formula & space group & system & experimental value & functional & Debye temperature derived from elastic moduli [K] \\
\hline
W2NiB2 & Immm & - & - & GGA-PBEsol & 575.7 \\
FeB-type titanium monoboride & - & - & Debye temperature = 662 K (calorimetric, traces of TiB2, low-temperature specific heat) & GGA-PBEsol & 978.5 \\
VRh & P2/m & - & - & HSE & 462.3 \\
CuInSi$_2$O$_6$ & R32 & - & - & SevenNet-0 (machine-learned potential) & 663.0 \\
Ta2NbWRu2 & Cmmm & - & - & HSE & 395.7 \\
Sn3Bi2Se6 & P-31m & - & - & GGA-PBEsol & 183.6 \\
LaYInGa & P4mm & - & - & GGA-PBEsol & 231.4 \\
RbNaMg2As2 & P4mm & - & - & GGA-PBEsol & 234.1 \\
BaPdH2 & R-3m & - & - & vdW-DF-cx & 159.3 \\
ScGaCu$_2$O$_4$ & P$\bar{3}$m1 & 1 + 1 superlattice & - & GGA-PBEsol & 449.1 \\
CuPd$_3$Ni$_4$ & R$\bar{3}$m & - & - & MACE-MPA-0 (machine-learned potential) & 385.0 \\
Sr$_2$PCl & R$\bar{3}$m & - & - & GGA-PBEsol & 264.3 \\